Task: estimate the r2SCAN result for AlTb$_3$ [Pm$\bar{3}$m] (remark: metallic, and in good metals electrons carry most of the heat).
Answer: bulk over shear modulus 1.45, longitudinal sound speed 3.56 km/s, transverse sound speed 2.13 km/s, mean sound speed 2.36 km/s, Debye temperature 234 K and minimum lattice thermal conductivity 0.48 W/(m K)

Q: What does r2SCAN give for NpCaLi$_2$Se$_4$ [P2/m]?
A: The formation energy is -1.74 eV per atom.

Q: What does r2SCAN give for InPd$_8$Ba$_3$ [R3m]?
A: The mean Bader basin volume (Ba) is 22.6 Å³, the mean Bader basin volume (Pd) is 19.8 Å³ and the mean Bader basin volume (In) is 21.4 Å³.

Task: estimate the r2SCAN result for PmLiS$_2$ [R$\bar{3}$m].
Answer: hole mass (in the ab plane) 2.3 m_e and hole mass (along c) 0.44 m_e

Q: What does r2SCAN give for CuS$_2$O$_7$ [P$\bar{1}$]?
A: The bulk over shear modulus is 2.05, the longitudinal sound speed is 4.65 km/s, the transverse sound speed is 2.53 km/s, the mean sound speed is 2.82 km/s, the Debye temperature is 351 K and the minimum lattice thermal conductivity is 0.95 W/(m K).

Task: estimate the r2SCAN+U result for MnFe$_3$Sb$_2$P$_6$O$_{24}$ [P1].
Answer: net magnetic moment 0.03 μB per atom

Task: estimate the r2SCAN+rVV10 result for Sr$_2$SbAs$_2$ [P4/mbm].
Answer: states at the Fermi level 0.56 per eV per atom

Task: estimate the r2SCAN+rVV10 result for BeLaRbSe$_3$ [Cmcm].
Answer: volume 29.6 Å³ per atom

Task: estimate the r2SCAN result for Pd$_9$FeTi$_2$ [P4/mmm].
Answer: largest spin moment within a sphere 3.64 μB

Task: estimate the r2SCAN result for Os$_2$NdB$_2$ [Fddd].
Answer: states at Fermi level with spin-orbit coupling 0.35 per eV per atom

Q: What does r2SCAN give for Y3Pt4Al7 [C2/m]?
A: The width of hyperbolic range is 0.00 eV and the mean interband ε2 from 800 to 2500 nm is 45.

Task: estimate the r2SCAN+U result for CrLaTeO$_6$ [P$\bar{3}$1c].
Answer: mean electron effective mass 1.40 electron masses

Task: estimate the r2SCAN+U result for CrGeRuO6 [P42nm].
Answer: electron mass (in the ab plane) 3.0 m_e and electron mass (along c) 3.9 m_e

Task: estimate the r2SCAN result for Zr2Mn [P-3m1].
Answer: electrons per atom (filled shells, Zr 4d) 3.2, band centre from the Fermi level (filled shells, Zr 4d) -1.71 eV, electrons per atom (filled shells, Mn 3d) 5.5 and band centre from the Fermi level (filled shells, Mn 3d) -3.18 eV

Q: What does r2SCAN+U+rVV10 give for Sn$_2$MnBaBr$_8$ [P$\bar{1}$]?
A: The electrons per atom (filled shells, Sn 5p) is 1.5, the electrons per atom (filled shells, Br 4p) is 5.5 and the band centre from the valence band top (filled shells, Br 4p) is -1.94 eV.

Task: estimate the r2SCAN result for In$_4$IrCa [Cmcm].
Answer: absorption of a small sphere in water (400 to 700 nm) 17 μm²/μm³ and absorption of a small sphere in water (700 to 1350 nm) 4.8 μm²/μm³

Task: estimate the r2SCAN+SOC result for Cd$_3$MgBr$_8$ [R$\bar{3}$m].
Answer: valence spin splitting 0.00 meV, valence spin splitting coefficient α 0.00 eV Å, conduction spin splitting 0.00 meV and conduction spin splitting coefficient α 0.00 eV Å

Q: What does r2SCAN give for AgMgAsO4 [I-4]?
A: The mean electron effective mass is 0.44 electron masses.

Task: estimate the r2SCAN result for Ir$_2$Ni [Pnma].
Answer: site moments (Ni) 0.63 μB

Q: What does r2SCAN give for La3Mg2Pd3 [P63/mcm]?
A: The states at the Fermi level is 0.76 per eV per atom.

Task: estimate the r2SCAN+rVV10 result for La$_2$Sb [P4/nmm] (remark: metallic, and in good metals electrons carry most of the heat).
Answer: bulk over shear modulus 1.74, longitudinal sound speed 3.77 km/s, transverse sound speed 2.15 km/s, mean sound speed 2.39 km/s, Debye temperature 222 K and minimum lattice thermal conductivity 0.44 W/(m K)

Q: What does r2SCAN+rVV10 give for C$_{13}$H$_{18}$N$_4$O$_2$S [P$\bar{1}$]?
A: The electrons per atom (filled shells, C 2p) is 2.7, the band centre from the valence band top (filled shells, C 2p) is -5.19 eV, the electrons per atom (filled shells, H 1s) is 0.6, the band centre from the valence band top (filled shells, H 1s) is -5.62 eV, the electrons per atom (filled shells, O 2p) is 4.4 and the band centre from the valence band top (filled shells, O 2p) is -4.75 eV.

Task: estimate the r2SCAN result for PtSc [Cmcm].
Answer: interband ε2 (0.5 eV) 49, interband ε2 (0.75 eV) 32, interband ε2 (1 eV) 22, interband ε2 (1.25 eV) 20, interband ε2 (1.5 eV) 16 and interband ε2 (2 eV) 18

Q: What does r2SCAN+rVV10 give for C$_{10}$H$_{18}$O$_2$ [C2]?
A: The calculated band gap is 4.98 eV.

Task: estimate the r2SCAN result for Al$_5$Cu$_3$Y$_2$ [Ibam].
Answer: resistivity times mean free path along worst axis 18.6 ×10⁻¹⁶ Ω m²

Task: estimate the r2SCAN+rVV10 result for As$_2$OS$_2$ [P1].
Answer: formation energy -0.50 eV per atom

Q: What does r2SCAN give for AgCuY$_2$ [P4/mmm]?
A: The formation energy is -0.25 eV per atom.

Task: estimate the r2SCAN+rVV10 result for Rb2Hg2PuTe4 [C2/m].
Answer: band centre from the Fermi level (filled shells, Pu 5f) -1.01 eV, electrons per atom (filled shells, Te 5s) 1.8, band centre from the Fermi level (filled shells, Te 5s) -11.78 eV, electrons per atom (filled shells, Te 5p) 4.8 and band centre from the Fermi level (filled shells, Te 5p) -3.03 eV

Q: What does r2SCAN give for Mg2InGe [P21/m]?
A: The field gradient Vzz (In) is -9.44 ×10²¹ V/m², the field gradient's asymmetry (In) is 0.27, the quadrupole coupling size (In) is 176 MHz, the highest NQR line (In) is 29.2 MHz, the field gradient Vzz (Ge) is 3.07 ×10²¹ V/m² and the field gradient's asymmetry (Ge) is 0.94.

Task: estimate the r2SCAN result for HgNa$_2$O$_2$ [I4/mmm].
Answer: mean Bader charge (Na) 0.87 e, mean Bader charge (Hg) 0.67 e and mean Bader charge (O) -1.20 e

Task: estimate the r2SCAN+rVV10 result for CaAuBi2 [P4/nmm].
Answer: interband ε2 (3 eV) 11 and interband ε2 (5 eV) 5.9

Task: estimate the r2SCAN result for YSc2S3 [Immm].
Answer: plasma frequency 5.94 eV, rms Fermi velocity 7.14 ×10⁵ m/s, resistivity times mean free path 10.4 ×10⁻¹⁶ Ω m², lowest plasma frequency 5.31 eV, highest plasma frequency 6.45 eV and resistivity times mean free path along best axis 9.07 ×10⁻¹⁶ Ω m²